Simulation summary

MnCrF5 (C2/c) by r²SCAN+U -> average phonon frequency of the Mn atoms 193 1/cm, average phonon frequency of the Cr atoms 347 1/cm, average phonon frequency of the F atoms 292 1/cm
PtIn6Si2O9 (Fm-3m) by r2SCAN meta-GGA -> average phonon frequency of the Pt atoms 148 1/cm, average phonon frequency of the In atoms 138 1/cm, average phonon frequency of the Si atoms 570 1/cm, average phonon frequency of the O atoms 441 1/cm
Sc3MgO (No. 221) by r2SCAN meta-GGA -> average phonon frequency of the Sc atoms 199 1/cm, average phonon frequency of the Mg atoms 248 1/cm, average phonon frequency of the O atoms 355 1/cm
LiBa4Sb3O12 (No. 229) by r2SCAN meta-GGA -> average phonon frequency of the Li atoms 220 1/cm, average phonon frequency of the Ba atoms 107 1/cm, average phonon frequency of the Sb atoms 234 1/cm, average phonon frequency of the O atoms 388 1/cm
Ba2Nb15O32 (No. 148) by r2SCAN meta-GGA -> average phonon frequency 347 1/cm, Debye characteristic temperature from the first moment of the phonon spectrum 665 K, maximum phonon gap 24 1/cm, zero-point energy 64.5 meV atom⁻¹, cV(298 K) 0.435 kJ/(kg K)
InSbSe4 (No. 10) by r²SCAN+rVV10 -> average phonon frequency 131 1/cm, Debye characteristic temperature from the first moment of the phonon spectrum 252 K, maximum phonon gap 0 1/cm, zero-point energy 24.4 meV atom⁻¹, cV(298 K) 0.261 kJ/(kg K)
AuIn5Te8 (No. 5) by r²SCAN+rVV10 -> average phonon frequency of the Au atoms 53 1/cm, average phonon frequency of the In atoms 113 1/cm, average phonon frequency of the Te atoms 103 1/cm
Nb4AlC3 (No. 194) by r2SCAN meta-GGA -> average phonon frequency of the Nb atoms 215 1/cm, average phonon frequency of the Al atoms 230 1/cm, average phonon frequency of the C atoms 592 1/cm
SmCo3Ga2 (P6/mmm) by r2SCAN meta-GGA -> average phonon frequency of the Sm atoms 101 1/cm, average phonon frequency of the Co atoms 177 1/cm, average phonon frequency of the Ga atoms 164 1/cm
InGa2As3 (No. 9) by r²SCAN+rVV10 -> average phonon frequency of the In atoms 126 1/cm, average phonon frequency of the Ga atoms 173 1/cm, average phonon frequency of the As atoms 183 1/cm
A15 V3Ga by r2SCAN meta-GGA -> average phonon frequency of the V atoms 203 1/cm, average phonon frequency of the Ga atoms 189 1/cm
Ca2TaN3 (No. 36) by r2SCAN meta-GGA -> average phonon frequency of the Ca atoms 228 1/cm, average phonon frequency of the Ta atoms 182 1/cm, average phonon frequency of the N atoms 500 1/cm
ordered Mg0.5Zn0.5O (No. 122) by r2SCAN meta-GGA -> average phonon frequency of the Mg atoms 362 1/cm, average phonon frequency of the Zn atoms 185 1/cm, average phonon frequency of the O atoms 453 1/cm
Ca2NAt (No. 166) by r2SCAN meta-GGA -> average phonon frequency of the Ca atoms 184 1/cm, average phonon frequency of the N atoms 318 1/cm, average phonon frequency of the At atoms 68 1/cm
CuCd2GaS4 (No. 8) by r2SCAN meta-GGA -> average phonon frequency of the Cu atoms 99 1/cm, average phonon frequency of the Cd atoms 102 1/cm, average phonon frequency of the Ga atoms 164 1/cm, average phonon frequency of the S atoms 257 1/cm
thorite (ThSiO4) by r2SCAN meta-GGA -> average phonon frequency of the Th atoms 134 1/cm, average phonon frequency of the Si atoms 584 1/cm, average phonon frequency of the O atoms 463 1/cm